## Sr3Cl2F4 (P4/nmm), (101) surface
r2SCAN+rVV10 results
specific surface energy: 0.69 J m-2